Q: What does rev-vdW-DF2//r²SCAN+rVV10 give for AlCl3 adsorbate on a clean NiO(100) substrate (adsorbed as the whole molecule, 0.73 per square nanometre) (remark: not checked against measurements; no Hubbard U)?
A: The adsorption energy with respect to 1/2 Al2Cl6(g) is -2.09 eV.

Q: What does rev-vdW-DF2 give for atomic C on the Co/Si-terminated CoSi2(110) surface (1.2 C atoms/nm², most stable site)?
A: The frequency ν of the softest of the three localized C modes with the host held fixed is 442 1/cm, the frequency ν of the second stiffest of the three localized C modes with the host held fixed is 514 1/cm and the vibrational wavenumber of C in the frozen host (highest of its three modes) is 792 1/cm.